DFT results

[HSE06 on r²SCAN geometries] a-InGaZnO4 (cooling rate 3 K/ps), In atom (bonded to 6 O at 2.03 to 2.34 Å), melt-quench model no. 4, without defects (remark: such values missed their lab check, which had only other elements; a learned potential made the glass): ¹¹⁵In NMR quadrupolar coupling parameter C_Q = -378 MHz